Computed values

monoclinic HfO2 in P21/c, C on O's site next to interstitial Li, charge 0, spin 1/2, on the O site with 4 Hf at a mean 2.20 Å, about C1 symmetry, nucleus: O with 3 Hf at 2.04 to 2.15 Å, 2.9 Å from the atom with the most spin / r2SCAN on HSE06 geometries (remark: the sign means little, as η is near 1) / ¹⁷O nuclear quadrupole coupling e²Qq/h: -0.57 MHz